formula  space group  case  method  remark  result
YAl3O6  C2/m  -3.6% biaxial strain in the (001) plane  vdW-DF-cx  -  computed band gap 4.92 eV
Cd6Te5Se  P31m, trigonal  -  DFT-PBE  -  volume 35.1 Å³ per atom
MgCd2CoO4  R3m  -  CHGNet 0.3.0 (machine-learned potential)  not the ground state  lowest optical phonon at the zone centre (negative if imaginary) 37.68 cm⁻¹
Sc3InAl2N6  C2  -  WC  doubtful: it includes the strain energy of another functional's geometry  formation energy -1.35 eV per atom
NiPdSi2  Pmn2_1, orthorhombic  +2% [001] uniaxial strain  DFT-PBE  -  volume 13.9 Å³ per atom
Y4AsO4Cl  P2/m, monoclinic  -1% [010] uniaxial strain  DFT-PBE  -  volume 17.3 Å³ per atom
In2GeSiO7  Cm, monoclinic  -2.4% isotropic strain within the (010) plane  SevenNet-l3i5 (machine-learned potential)  -  energy relative to the unstrained cell 8.002 meV/atom; mean in-plane stress, positive in tension -3.991 GPa
SnHf2Ca2Cl5  Immm, orthorhombic  -  PET-OMat-S (machine-learned potential)  -  shear modulus (Hill average) 19.28 GPa; Young's modulus (Hill average) 50.95 GPa